When indium nitride in P-6m2 is calculated with DFT (PBE) (remark: doubtful), the density of states within about 0.4 eV of the Fermi level is 0.191 states/eV per atom.
When KAlSiO4 in P31c (-2% biaxial strain in the (0001) plane) is calculated with PET-OMat-S (machine-learned potential), the energy relative to the unstrained cell is 4.668 meV/atom and the mean in-plane stress, positive in tension is -2.588 GPa.
We ran DFT (PBE) on Na2AlInSi4O12 in C2 and found that its hole mass (harmonic mean over directions) is 2.721 m_e.
When Sc2InN3 in P-3m1 (-2% biaxial strain parallel to (10-10)) is calculated with DFT (r2SCAN), the lowest optical phonon at the zone centre (negative if imaginary) is 83.28 cm⁻¹, the mean electronic relative permittivity is 8.404 and the long-wavelength refractive index (mean over directions) is 2.899.